Calculated properties

According to r²SCAN+rVV10, O on the N site (next to 1 Si) in CaSc₂SiN₄ in Cmcm (site fraction 1/16) has a computed largest energy gap near the Fermi level of 1.587 eV and a computed energy of the lowest unoccupied state relative to the highest occupied state of 0.000 eV.